Compound	Space group	System	Functional	Remark	ω_max(Γ) [1/cm]
CuGa3Sb2Te2	P-4m2	-	PET-OMAD-S (machine-learned potential)	without LO-TO splitting	222
chalcopyrite-type CuPN2	-	+2.25% uniaxial strain along [110]	PBEsol	without LO-TO splitting	977
Ga2Te5	I4/m	+0.75% uniaxial strain along [100]	HSE12	without LO-TO splitting	240
AgCoP	F-43m	on the lattice of RhCoP	PBEsol	without LO-TO splitting	389
GaAl4P5	I-4m2	on the lattice of GaAl4As5	r²SCAN	without LO-TO splitting	435
PdSi2	Pnnm	-	r²SCAN	without LO-TO splitting	439
RhPt2Mg3	P4/mmm	-	r²SCAN	without LO-TO splitting	339
Ta4Au	I4/m	+2% biaxial strain in the (110) plane	PBEsol	without LO-TO splitting	181
La2Ge2Se	R-3m	+0.75% shear strain between [0001] and [11-20]	PET-OMat-S (machine-learned potential)	without LO-TO splitting	200
Ta2Ir	I4/mmm	-	r²SCAN	without LO-TO splitting	193
SrMn2F6	P-31m	-	HSE06	without LO-TO splitting	415
Ta3W2Mo	P3m1	-	EAM (force field)	without LO-TO splitting	212
CdZn3O4	P-4m2	-	HSE06	without LO-TO splitting	548
Sc3GeSe2	Immm	+1.5% uniaxial strain along [100]	r²SCAN	without LO-TO splitting	250
BaFCl	P-6m2	-	r²SCAN	without LO-TO splitting	280
CdPbSSe	P-6m2	-	HSE06	without LO-TO splitting	241
MgHfN2	I41/amd	-	PBEsol	without LO-TO splitting	559
Ga2AlN2P	P3m1	-	r²SCAN	without LO-TO splitting	729
Al3PBiSb	P3m1	-	HSE06	without LO-TO splitting	439
Pt2Mo-type VNi2	Immm	+0.8% biaxial strain in the (010) plane	MEAM (force field)	doubtful: it relaxed to a cell whose proportions differ from the given one's by over 8%; without LO-TO splitting	380
YAsV2O8	I-4m2	-	HSE06	without LO-TO splitting	954
CGe4Si	P3m1	-	GFN1-xTB (tight binding)	without LO-TO splitting	524
HgZn3Se2Te2	R3m	-	Stillinger-Weber (force field)	without LO-TO splitting	311
VAu	P4/nmm	at 8 GPa	PBEsol	without LO-TO splitting	236